Computed values

Compound & Space group & System & Functional & Remark & Electron work function [eV] \\
\hline
VPtSi(10-10) slab & P63/mmc & 3.6 Å thick layer & DFT (PBEsol) & - & 4.94 \\
CuNiFeCr(110) slab & P4mm & 5.2 Å thick layer & DFT (PBEsol) & doubtful & 4.59 \\
ZrHfSe3Te & Pm & freestanding sheet, 2L & PBE+D3(BJ) & - & 4.95 \\
MoP(11-20) slab & P-6m2 & 6.5 Å thick layer & DFT (PBE) & - & 4.56 \\
CuCo(11-20) slab & P-6m2 & 3.7 Å thick layer & DFT (PBEsol) & - & 4.62 \\
Si2CGe(11-20) slab & P3m1 & 5.2 Å thick layer & DFT (PBEsol) & - & 4.67 \\
PdSeS(100) slab & Pca21 & 11.6 Å thick layer & DFT (PBE) & - & 4.63 \\
LuS(10-10) slab & P63/mmc & 9.4 Å thick layer & DFT (PBEsol) & - & 3.69 \\
ordered Ta0.5Nb0.5N(100) slab & Imm2 & 7.4 Å thick layer & DFT (PBE) & - & 4.24 \\
W2NbCN2(11-20) slab & P-6m2 & 7.2 Å thick layer & DFT (PBE) & - & 4.58 \\
ordered W0.5Mo0.5Si2(010) slab & P21/m & 9.1 Å thick layer & r2SCAN meta-GGA & - & 4.26 \\
SnInAu(001) slab & C2/m & 11.6 Å thick layer & DFT (PBE) & - & 4.08 \\